{"formula": "Be3MgS3Se", "sg": "No. 156", "xc": "MGGAC", "hole mass (harmonic mean over directions) [m_e]": 0.644}